First-principles data

Crystal & Symmetry & Case & Theory & Result \\
\hline
Mg$_{2}$Cd$_{3}$Se$_{5}$ & I-4m2 & - & QSGW with the vertex & bandgap E$_{g}$ (QSGW + vertex) 2.91 eV; vertex-corrected QSGW direct band gap 2.91 eV \\
Ca$_{3}$MoO$_{6}$ & R3 & (0001) facet & r²SCAN+rVV10 & specific surface energy 1.1 J/m2 \\
fcc Nd & Fm-3m & - & r2SCAN & formation energy 0.0 eV per atom \\
CaMg$_{2}$P$_{2}$ & P-3m1 & - & HSE06 & calculated band gap 2.1 eV \\
Bi$_{2}$O$_{2}$Te & I4/mmm & face: (0 0 1) & r²SCAN+rVV10, with faces that a learned potential relaxed and DFT didn't & 5 nm particle formation energy from slabs optimized with a machine learning potential rather than DFT -0.928 eV per atom \\
Ti$_{63}$Al & Fmm2 & - & r2SCAN & formation energy 0.0 eV per atom \\
Ti$_{5}$S$_{2}$ & C2/c & - & r2SCAN & mass density 4.72 g/cm3; ΔE vs. competing phases 77 meV per atom; cohesion energy 5.16 eV per atom; total density of states (TDOS) at E$_{F}$ 0.78 per eV per atom \\
MgHf3N & Cmcm & (010) surface & r2SCAN & specific surface energy 1.4 J/m2 \\
L12 FePd3 & Pm-3m & neutral Fe vacancy, Fe-rich & r2SCAN & formation enthalpy 1.6 eV \\
Hf6C2N3 & P-31m & neutral N vacancy & r2SCAN & change in net magnetic moment per vacancy 0.00 μ_B \\
beta-TeO$_{2}$ & - & (001) facet & r²SCAN+D4 & specific surface energy 0.2 J/m2 \\
Ga$_{4}$AsP$_{3}$ & P-43m & - & r2SCAN & minimum anti-site pair energy 3.06 eV \\
Bi$_{2}$MgTiO$_{6}$ & R3 & - & G0W0 with spin-orbit coupling & calculated band gap 4.0 eV \\
Pr$_{2}$Sn$_{3}$Bi & Cmmm & (131) facet & r2SCAN & electron work function 3.9 eV \\
SnS$_{2}$ & P4$_{2}$/nmc & - & HSE06+D3 & net magnetization 0.0 μB/atom \\
Mg3HgTe4 & P-43m & (110) surface & r²SCAN+rVV10 & specific surface energy 0.4 J/m2 \\